Formula, Space group, Theory, "Absorption cross section per particle volume (C_abs/V) for a small sphere immersed in water, 400 to 700 nm [μm²/μm³]", "Absorption cross section per particle volume (C_abs/V) for a small sphere immersed in water, 700 to 1350 nm [μm²/μm³]"
tetragonal ThMgSn, "I4/mmm, no. 139", r2SCAN, 13, 4.9
orthorhombic Mg2Pd2In, "Fdd2, no. 43", r2SCAN, 19, 4.0
tetragonal SrCu4Ag8, "I4/mmm, no. 139", r2SCAN, 32, 2.0
Sr3Au4Si4, Immm, r2SCAN, 26, 8.0
tetragonal Ti2MoNi, "P4/mmm, no. 123", r2SCAN, 10, 4.0
monoclinic Ca2Rh2Al3, "C2/m, no. 12", r2SCAN, 23, 6.6
tetragonal Zr3Ta4, "I4/mmm, no. 139", r2SCAN, 18, 4.0
tetragonal ZrRh4Zn2Ga, "P4/mmm, no. 123", r2SCAN, 11, 4.9
Ta4Rh5Ga, Pmmm, r2SCAN, 12, 5.3
hexagonal La5Pb3I, "P6_3/mcm, no. 193", r2SCAN, 15, 5.4
trigonal W3MoTe2Se2S4, "P3m1, no. 156", r2SCAN+rVV10, 5.5, 0.82
rhombohedral La2Pd17, "R-3m, no. 166", r2SCAN, 16, 4.6